DFT results

## TaFeSn (space group #216), (100) surface plane
r2SCAN results
WF: 3.56 eV

## AuVO3 (space group #63)
r2SCAN results
shear modulus of elasticity: 11 GPa
tensile modulus: 30 GPa

## Ni5Al6 (space group #63)
r2SCAN results
V/N: 12.5 A^3/atom

## Rb6Fe6SnSi17O48 (space group #1)
r²SCAN+U results
K_0: 53 GPa

## La2MgTiO6 (space group #14), (010) surface plane
r2SCAN results
valence band maximum below the vacuum level: 5.97 eV

## CuZn32Se32 (space group #160)
r2SCAN results
formation energy per atom: -0.79 eV atom⁻¹

## Na3Al2H9 (space group #176)
r²SCAN+rVV10 results
V/N: 14.7 A^3/atom

## Ta6Au2C3 (space group #166), compare: mixture
RPBE results
RPBE band gap: 0.00 eV